| formula | symmetry | system | theory | remark | result |
|---|---|---|---|---|---|
| tetragonal MgPb2Se4Zn | I-4, no. 82 | - | PET-OMat-S (machine-learned potential) | - | lowest zone-centre optic mode frequency (negative when imaginary) 37.32 cm^-1 |
| orthorhombic C2InV5 | Immm, no. 71 | - | PET-OMat-S (machine-learned potential) | - | lowest zone-centre optic mode frequency (negative when imaginary) 112.8 cm^-1 |
| Hf4O | Pm-3m | - | MACE-MPA-0 (machine-learned potential) | - | lowest zone-centre optic mode frequency (negative when imaginary) 79.93 cm^-1 |
| tetragonal Ag8Nb | I4/mmm, no. 139 | - | DFT (r2SCAN) | - | lowest zone-centre optic mode frequency (negative when imaginary) 64.10 cm^-1 |
| triclinic CH3N3O2S | P-1, no. 2 | under an applied pressure of 1 GPa | r²SCAN+D3(BJ) | - | lowest zone-centre optic mode frequency (negative when imaginary) 52.24 cm^-1 |
| tetragonal Ag3AuTi4Zr4 | I4mm, no. 107 | - | SevenNet-l3i5 (machine-learned potential) | - | lowest zone-centre optic mode frequency (negative when imaginary) 37.71 cm^-1 |
| rhombohedral CdHg3S2Te2 | R3m, no. 160 | - | DFT-PBEsol | - | lowest zone-centre optic mode frequency (negative when imaginary) 17.92 cm^-1 |
| triclinic C14H16Cu2N8S4 | P-1, no. 2 | under an applied pressure of 0.5 GPa | rVV10 | - | lowest zone-centre optic mode frequency (negative when imaginary) 56.91 cm^-1 |
| hexagonal AlB2 | P6/mmm, no. 191 | constrained to the MgB2 lattice | DFT (LDA) | - | lowest zone-centre optic mode frequency (negative when imaginary) 208.0 cm^-1 |
| trigonal AgCo4Ta3 | P3m1, no. 156 | - | PET-OMat-S (machine-learned potential) | - | lowest zone-centre optic mode frequency (negative when imaginary) -31.64 cm^-1 |
| monoclinic In2Ni2Sr | C2/m, no. 12 | - | DFT (r2SCAN) | - | lowest zone-centre optic mode frequency (negative when imaginary) 94.77 cm^-1 |
| monoclinic Ga2SSe2 | Cc, no. 9 | - | DFT-PBEsol | - | lowest zone-centre optic mode frequency (negative when imaginary) 55.58 cm^-1; average high-frequency dielectric constant 7.331; directionally averaged long-wavelength refractive index 2.708 |
| Ge2H8NO2P | P21/c | - | rVV10 | doubtful: it relaxed to a cell whose proportions differ from the given one's by over 8% | lowest zone-centre optic mode frequency (negative when imaginary) 28.89 cm^-1 |
| hexagonal In3PdRh2Y3 | P-62m, no. 189 | - | PET-OMAD-S (machine-learned potential) | - | lowest zone-centre optic mode frequency (negative when imaginary) 72.62 cm^-1 |
| tetragonal Co4Pd4Pt | I4/mmm, no. 139 | - | EAM (force field) | - | lowest zone-centre optic mode frequency (negative when imaginary) 101.9 cm^-1 |
| monoclinic In7P6Sb | Cm, no. 8 | - | PET-OMAD-S (machine-learned potential) | - | lowest zone-centre optic mode frequency (negative when imaginary) 41.37 cm^-1 |
| orthorhombic Co7Ti2 | Fmmm, no. 69 | - | EAM (force field) | - | lowest zone-centre optic mode frequency (negative when imaginary) 59.91 cm^-1 |
| orthorhombic Nb3Ni4Ru5 | Pmmm, no. 47 | - | DFT-PBEsol | - | lowest zone-centre optic mode frequency (negative when imaginary) 104.8 cm^-1 |
| hexagonal AlGaPTa6 | P-6, no. 174 | - | MACE-MPA-0 (machine-learned potential) | - | lowest zone-centre optic mode frequency (negative when imaginary) 50.52 cm^-1 |
| orthorhombic Cu3V | Pmmn, no. 59 | - | MACE-MPA-0 (machine-learned potential) | - | lowest zone-centre optic mode frequency (negative when imaginary) 111.2 cm^-1 |
| tetragonal GePd4 | P4/nbm, no. 125 | - | PET-OMAD-S (machine-learned potential) | - | lowest zone-centre optic mode frequency (negative when imaginary) 64.95 cm^-1 |
| tetragonal EuSe2 | I4/mmm, no. 139 | - | MACE-MPA-0 (machine-learned potential) | - | lowest zone-centre optic mode frequency (negative when imaginary) 41.68 cm^-1 |
| cubic Pt3Rh | Pm-3m, no. 221 | (001) plane strained biaxially by +1.2% | DFT (r2SCAN) | - | lowest zone-centre optic mode frequency (negative when imaginary) 120.1 cm^-1 |
| Nb2Co8NiTa | P3m1 | - | SevenNet-0 (machine-learned potential) | - | lowest zone-centre optic mode frequency (negative when imaginary) 42.21 cm^-1 |
| orthorhombic CTa2Zr | Cmmm, no. 65 | - | MACE-MPA-0 (machine-learned potential) | - | lowest zone-centre optic mode frequency (negative when imaginary) 77.00 cm^-1 |
| trigonal In3O14Si2TaZn3 | P321, no. 150 | - | MACE-MPA-0 (machine-learned potential) | - | lowest zone-centre optic mode frequency (negative when imaginary) -85.37 cm^-1 |
| Zr5Bi | Cmmm | - | PET-MAD-S 1.6 (machine-learned potential) | - | lowest zone-centre optic mode frequency (negative when imaginary) 79.71 cm^-1 |
| C4H7BrINS2 | Cc | at 12 GPa | PET-OMAD-S+D3(BJ) (machine-learned potential) | - | lowest zone-centre optic mode frequency (negative when imaginary) 62.50 cm^-1 |
| tetragonal Li2MnSiTe4 | I-42m, no. 121 | - | DFT-PBEsol | - | lowest zone-centre optic mode frequency (negative when imaginary) 40.84 cm^-1 |
| monoclinic Al5Rh2Ta | Cm, no. 8 | - | PET-OMAD-S (machine-learned potential) | - | lowest zone-centre optic mode frequency (negative when imaginary) 53.87 cm^-1 |
| Mn8Ga | I4/mmm | - | MACE-MPA-0 (machine-learned potential) | - | lowest zone-centre optic mode frequency (negative when imaginary) 95.08 cm^-1 |
| trigonal Mo2S2SeTe | P3m1, no. 156 | -3% equibiaxial strain in (0001), other strain components zero | r²SCAN+D3(BJ) | - | lowest zone-centre optic mode frequency (negative when imaginary) 32.98 cm^-1 |